With r2SCAN, we obtain for Ga7CoLa2 (P-4m2, #115) an average atomic basin volume of lanthanum from Bader analysis of 22.8 Å³, an average atomic basin volume of cobalt from Bader analysis of 17.0 Å³ and an average atomic basin volume of gallium from Bader analysis of 19.0 Å³. Calculations on Y2GeS5 (P2_1/c, #14) with r2SCAN yield an average atomic basin volume of yttrium from Bader analysis of 14.8 Å³, an average atomic basin volume of germanium from Bader analysis of 12.3 Å³ and an average atomic basin volume of sulfur from Bader analysis of 26.0 Å³. With r2SCAN+rVV10, we obtain for BiGaBa2Sb (Pmmn, #59) an average atomic basin volume of barium from Bader analysis of 30.8 Å³, an average atomic basin volume of gallium from Bader analysis of 25.8 Å³, an average atomic basin volume of bismuth from Bader analysis of 48.1 Å³ and an average atomic basin volume of antimony from Bader analysis of 53.4 Å³. Calculations on YCa2SbO6 (R-3, #148) with r2SCAN yield an average atomic basin volume of calcium from Bader analysis of 12.4 Å³, an average atomic basin volume of yttrium from Bader analysis of 12.2 Å³, an average atomic basin volume of antimony from Bader analysis of 8.8 Å³ and an average atomic basin volume of oxygen from Bader analysis of 14.7 Å³. Calculations on SnAl2Ti5 (I4/mcm, #140) with r2SCAN yield an average atomic basin volume of titanium from Bader analysis of 13.8 Å³, an average atomic basin volume of aluminum from Bader analysis of 21.3 Å³ and an average atomic basin volume of tin from Bader analysis of 28.8 Å³. Calculations on Sc3CoRh2 (P-3m1) with r2SCAN yield an average atomic basin volume of scandium from Bader analysis of 10.3 Å³, an average atomic basin volume of cobalt from Bader analysis of 18.8 Å³ and an average atomic basin volume of rhodium from Bader analysis of 24.0 Å³. Calculations on V3FeO8 (C2, #5) with r2SCAN+U yield an average atomic basin volume of iron from Bader analysis of 10.2 Å³, an average atomic basin volume of vanadium from Bader analysis of 8.4 Å³ and an average atomic basin volume of oxygen from Bader analysis of 19.3 Å³. Calculations on Hf2Y2O5S2 (I4/mmm, #139) with r2SCAN yield an average atomic basin volume of yttrium from Bader analysis of 13.2 Å³, an average atomic basin volume of hafnium from Bader analysis of 10.9 Å³, an average atomic basin volume of oxygen from Bader analysis of 15.9 Å³ and an average atomic basin volume of sulfur from Bader analysis of 24.9 Å³. With r2SCAN, we obtain for V2MgTe2O10 (P-1, #2) an average atomic basin volume of magnesium from Bader analysis of 4.8 Å³, an average atomic basin volume of vanadium from Bader analysis of 6.5 Å³, an average atomic basin volume of tellurium from Bader analysis of 16.4 Å³ and an average atomic basin volume of oxygen from Bader analysis of 13.1 Å³. Calculations on C10H4I2O3 (P-1, #2) with r2SCAN+rVV10 yield an average atomic basin volume of carbon from Bader analysis of 8.9 Å³, an average atomic basin volume of hydrogen from Bader analysis of 6.1 Å³, an average atomic basin volume of oxygen from Bader analysis of 16.6 Å³ and an average atomic basin volume of iodine from Bader analysis of 43.2 Å³. With r2SCAN, we obtain for LiAcOTe (P4/nmm) an average atomic basin volume of lithium from Bader analysis of 3.9 Å³, an average atomic basin volume of actinium from Bader analysis of 24.0 Å³, an average atomic basin volume of oxygen from Bader analysis of 14.9 Å³ and an average atomic basin volume of tellurium from Bader analysis of 50.4 Å³. With r2SCAN, we obtain for Y3Ba2Si2O8F5 (Pba2, #32) an average atomic basin volume of barium from Bader analysis of 24.3 Å³, an average atomic basin volume of yttrium from Bader analysis of 12.1 Å³, an average atomic basin volume of silicon from Bader analysis of 2.8 Å³, an average atomic basin volume of oxygen from Bader analysis of 15.3 Å³ and an average atomic basin volume of fluorine from Bader analysis of 14.6 Å³.